- bare (100) face of W, one impact of a neutral 25 eV He atom, normal impact, in-plane distance from the aim point 1.45 Å for outermost-layer W and 1.35 Å for W at depth 1.5 Å, sample at 0 K, depths referenced to the topmost host atom, negative outward: r²SCAN molecular dynamics (remark: the total energy wasn't well conserved; one trajectory, not a mean) lattice kinetic energy of the slab at time 12.1 fs 0.05 eV, lattice kinetic energy of the slab at time 14.4 fs 0.11 eV, lattice kinetic energy of the slab at time 25.6 fs 0.90 eV, lattice kinetic energy of the slab at time 56.6 fs 3.80 eV, lattice kinetic energy of the slab at time 134.8 fs 8.28 eV, lattice kinetic energy of the slab at time 258.9 fs 6.51 eV
- fluorinated m-HfO2(-111) (18.3 F/nm²), one impact of a neutral 25 eV Cl atom, perpendicular incidence, target point 0.1 Å from the highest Hf, line 0.54 Å from F lying 1.8 Å above the top and 0.10 Å from Hf lying at the top, substrate at 0 K, depth zero at the host's highest atom and negative above it: r²SCAN molecular dynamics (remark: one trajectory, not a mean) lattice kinetic energy of the slab at time 35 fs 11.24 eV, lattice kinetic energy of the slab at time 48.3 fs 14.74 eV, lattice kinetic energy of the slab at time 79.5 fs 11.43 eV, lattice kinetic energy of the slab at time 123.1 fs 6.11 eV, lattice kinetic energy of the slab at time 149 fs 5.61 eV, lattice kinetic energy of the slab at time 221 fs 6.12 eV
- structurally rearranged model of a-Si3N4 with F and NH species, one impact of a neutral 35 eV Ar atom, 0° incidence, line of flight 1.77 Å from H located 0.7 Å above the top and 1.30 Å from N located at the top, surface temperature 0 K, depths relative to the host's highest atom, below positive: r²SCAN molecular dynamics (remark: one trajectory, not a mean; a learned potential made the glass) lattice kinetic energy of the slab at time 246.6 fs 8.93 eV, lattice kinetic energy of the slab at time 327.3 fs 10.04 eV
- single-layer WS2, one impact of a neutral 25 eV Ar atom, at normal incidence, trajectory 0.49 Å from the outermost S and 1.42 Å from W lying 1.6 Å below the top, 0 K substrate, depths referenced to the uppermost host atom, positive downward, negative above it: r²SCAN molecular dynamics (remark: one trajectory, not a mean) lattice kinetic energy of the slab at time 1.2 fs 0.00 eV, lattice kinetic energy of the slab at time 7.1 fs 0.00 eV, lattice kinetic energy of the slab at time 13.1 fs 0.02 eV, lattice kinetic energy of the slab at time 19.4 fs 0.56 eV, lattice kinetic energy of the slab at time 25.6 fs 4.74 eV, lattice kinetic energy of the slab at time 29.6 fs 8.54 eV
- bare (110) face of Mo, one impact of a neutral 50 eV Ar atom, θi = 0° from the normal, aim point 0.1 Å off the topmost Mo, impact parameter b = 0.10 Å (top Mo) and 1.47 Å (Mo, 2.1 Å deep), T_slab = 0 K, depth = 0 at the topmost host atom, positive downward: r²SCAN molecular dynamics (remark: one trajectory, not a mean) lattice kinetic energy of the slab at time 28.3 fs 35.03 eV, lattice kinetic energy of the slab at time 38.2 fs 25.54 eV, lattice kinetic energy of the slab at time 46.9 fs 24.97 eV, lattice kinetic energy of the slab at time 55.6 fs 25.07 eV, lattice kinetic energy of the slab at time 64.3 fs 20.27 eV, lattice kinetic energy of the slab at time 107.4 fs 11.20 eV
- bare monoclinic ZrO2(-111), one impact of a neutral 25 eV Ar atom, incident along the normal, aimed at a point 0.1 Å from the highest Zr atom, on a line that passes 1.71 Å from O at the top and 0.10 Å from Zr 0.9 Å below the top, slab at 0 K, depths below the host's highest atom, negative above it: r²SCAN molecular dynamics (remark: one trajectory, not a mean) lattice kinetic energy of the slab at time 40.9 fs 15.41 eV, lattice kinetic energy of the slab at time 55.2 fs 11.75 eV, lattice kinetic energy of the slab at time 67.5 fs 9.11 eV, lattice kinetic energy of the slab at time 108.3 fs 5.20 eV, lattice kinetic energy of the slab at time 274.4 fs 6.48 eV
- hydroxylated alpha-Al2O3(0001) (15.3 bridging OH/nm²), one impact of a neutral 50 eV Ar atom, 0° incidence, line of flight 1.44 Å from H located 0.8 Å above the top and 0.95 Å from O located at the top, surface temperature 0 K, depths relative to the host's highest atom, below positive: r²SCAN molecular dynamics (remark: the total energy wasn't well conserved; one trajectory, not a mean) lattice kinetic energy of the slab at time 0.8 fs 0.00 eV, lattice kinetic energy of the slab at time 5 fs 0.00 eV, lattice kinetic energy of the slab at time 9.2 fs 0.02 eV, lattice kinetic energy of the slab at time 13.4 fs 0.51 eV, lattice kinetic energy of the slab at time 17.8 fs 4.74 eV, lattice kinetic energy of the slab at time 18.7 fs 6.40 eV
- bare (111) face of Cu, one impact of a neutral 25 eV O atom, normally incident, aimed 0.71 Å from one top-layer Cu atom and 1.90 Å from another, substrate temperature 0 K, depths relative to the highest substrate atom, negative above it: r²SCAN molecular dynamics (remark: the total energy wasn't well conserved; one trajectory, not a mean) lattice kinetic energy of the slab at time 93 fs 4.83 eV, lattice kinetic energy of the slab at time 514.3 fs 3.54 eV
- bare Ge(100), with buckled dimers (p(2×2)), one impact of a neutral 50 eV Ar atom, incident along the normal, aimed at a point 0.1 Å from the highest Ge atom, on a line that passes 0.10 Å from Ge at the top and 1.87 Å from Ge 1.6 Å below the top, slab at 0 K, depths below the host's highest atom, negative above it: r²SCAN molecular dynamics (remark: one trajectory, not a mean) lattice kinetic energy of the slab at time 0.8 fs 0.00 eV, lattice kinetic energy of the slab at time 5 fs 0.00 eV, lattice kinetic energy of the slab at time 9.2 fs 0.00 eV, lattice kinetic energy of the slab at time 13.5 fs 0.06 eV, lattice kinetic energy of the slab at time 18.2 fs 3.49 eV, lattice kinetic energy of the slab at time 20.3 fs 15.37 eV
- Si(110) with a monolayer of H in on-top sites (one per top-layer Si), one impact of a neutral 25 eV Ar atom, perpendicular incidence, target point 0.1 Å from the highest Si, line 0.91 Å from H lying 1.2 Å above the top and 0.10 Å from Si lying at the top, substrate at 0 K, depth zero at the host's highest atom and negative above it: r²SCAN molecular dynamics (remark: one trajectory, not a mean) lattice kinetic energy of the slab at time 333 fs 7.02 eV, lattice kinetic energy of the slab at time 374.3 fs 6.60 eV
- bare MgO(100), one impact of a neutral 15 eV Ar atom, incident along the normal, on a line that passes 1.09 Å from O at the top and 1.11 Å from Mg at the top, slab at 0 K, depths below the host's highest atom, negative above it: r²SCAN molecular dynamics (remark: the total energy wasn't well conserved; one trajectory, not a mean) lattice kinetic energy of the slab at time 207.8 fs 4.03 eV
- bare a-InGaZnO4 surface, one impact of a neutral 5 eV H atom, normal incidence, aimed 0.1 Å from the highest In atom, on a line passing 1.69 Å from O at the top and 0.10 Å from In 1.2 Å below the top, slab at 0 K, depth measured below the host's highest atom, negative above it: r²SCAN molecular dynamics (remark: one trajectory, not a mean; a learned potential made the glass) lattice kinetic energy of the slab at time 0.3 fs 0.00 eV, lattice kinetic energy of the slab at time 2.3 fs 0.00 eV, lattice kinetic energy of the slab at time 4.3 fs 0.00 eV, lattice kinetic energy of the slab at time 6.4 fs 0.00 eV, lattice kinetic energy of the slab at time 8.6 fs 0.06 eV, lattice kinetic energy of the slab at time 10.2 fs 0.19 eV
- bare α-quartz SiO2(0001), closed by siloxane bridges, one impact of a neutral 25 eV Ar atom, normal impact, in-plane distance from the aim point 1.66 Å for outermost-layer O and 1.59 Å for O at depth 0.2 Å, sample at 0 K, depths referenced to the topmost host atom, negative outward: r²SCAN molecular dynamics (remark: one trajectory, not a mean) lattice kinetic energy of the slab at time 35.6 fs 6.53 eV, lattice kinetic energy of the slab at time 44.5 fs 4.69 eV, lattice kinetic energy of the slab at time 91 fs 7.46 eV, lattice kinetic energy of the slab at time 222.3 fs 6.53 eV, lattice kinetic energy of the slab at time 348.3 fs 4.66 eV, lattice kinetic energy of the slab at time 516.3 fs 2.22 eV
- substrate-free graphene, one impact of a neutral 50 eV Ar atom, normally incident, aimed 0.76 Å from one top-layer C atom and 0.86 Å from another, substrate temperature 0 K, depths relative to the highest substrate atom, negative above it: r²SCAN molecular dynamics (remark: one trajectory, not a mean) lattice kinetic energy of the slab at time 195.2 fs 11.07 eV, lattice kinetic energy of the slab at time 236.6 fs 13.64 eV
- initially bare TiN(100), after 11.2 exchanges per nm² of N for 2 O, one impact of a neutral 25 eV Ar atom, incidence angle 0° from the normal, closest approach of the incident line 1.72 Å to O 0.4 Å up and 1.61 Å to O 0.2 Å up from the top, substrate temperature 0 K, depths taken below the uppermost host atom, with negative values above it: r²SCAN molecular dynamics (remark: one trajectory, not a mean) lattice kinetic energy of the slab at time 193.7 fs 8.53 eV, lattice kinetic energy of the slab at time 319.1 fs 6.56 eV
- mixed NH2/NH3-terminated AlN(0001), 3:1 NH2:NH3 over the top Al atoms, one impact of a neutral 25 eV Ar atom, incidence angle 0° from the normal, closest approach of the incident line 0.88 Å to H 0.5 Å up and 0.77 Å to H 0.3 Å up from the top, substrate temperature 0 K, depths taken below the uppermost host atom, with negative values above it: r²SCAN molecular dynamics (remark: the total energy wasn't well conserved; one trajectory, not a mean) lattice kinetic energy of the slab at time 110.2 fs 10.32 eV, lattice kinetic energy of the slab at time 138.3 fs 12.45 eV, lattice kinetic energy of the slab at time 159.3 fs 9.71 eV, lattice kinetic energy of the slab at time 177.6 fs 6.72 eV, lattice kinetic energy of the slab at time 195.2 fs 7.53 eV, lattice kinetic energy of the slab at time 235.8 fs 8.18 eV